## GaN, (O_N–Fe_Ga) defect complex, charge +1, spin 5/2, about Cs symmetry, nucleus: Ga with 4 N at 1.94 to 1.96 Å, 3.18 Å from the atom with the most spin, mean of 2 alike
hybrid DFT (HSE06) results
remark: the isotropic part lacks core polarization
principal ⁶⁹Ga hyperfine value (smallest in size): 4.93 MHz
principal ⁶⁹Ga hyperfine value (middle in size): 5.63 MHz
principal ⁶⁹Ga hyperfine value (largest in size): 8.80 MHz

## monoclinic Ga₂O₃, (Oᵢ–Ti_Ga) defect complex, charge 0, spin 1/2, on the Ga site with 6 O at a mean 2.00 Å, about C1 symmetry, nucleus: Ga with 6 O at 1.88 to 2.14 Å, 3.35 Å from the atom with the most spin
hybrid DFT (HSE06) results
remark: this charge is never the stable one; the isotropic part lacks core polarization
principal ⁶⁹Ga hyperfine value (smallest in size): -27.7 MHz
principal ⁶⁹Ga hyperfine value (middle in size): -31.5 MHz
principal ⁶⁹Ga hyperfine value (largest in size): -31.8 MHz